## hexagonal La₂O₃, (Hᵢ–Y_La) defect complex, most stable geometry for each charge state
r2SCAN results
remark: not checked against measurements
relaxation volume (charge +1, Fermi level at the valence band top): -1.0 Å³
relaxation volume (charge +1, Fermi level at the conduction band bottom): -0.7 Å³
slope of the formation energy with tensile biaxial strain in the (001) plane (charge +1, Fermi level at the valence band top): 22 meV/%
slope of the formation energy with tensile strain under uniaxial stress along [100] (charge +1, Fermi level at the valence band top, minimum over orientations): -29 meV/%
slope of the formation energy with tensile strain under uniaxial stress along [100] (charge +1, Fermi level at the valence band top, maximum over orientations): 29 meV/%

## diamond cubic Si, (Te_Si–C_Si) defect complex, most stable geometry for each charge state
DD-r2SCAN results
relaxation volume (charge +1, Fermi level at the valence band top): -5.4 Å³
relaxation volume (charge +1, Fermi level at the conduction band bottom): -8.1 Å³
slope of the formation energy with tensile biaxial strain in the (001) plane (charge +1, Fermi level at the valence band top): 42 meV/%
slope of the formation energy with tensile strain under uniaxial stress along [110] (charge +1, Fermi level at the valence band top, minimum over orientations): -38 meV/%
slope of the formation energy with tensile strain under uniaxial stress along [110] (charge +1, Fermi level at the valence band top, maximum over orientations): 77 meV/%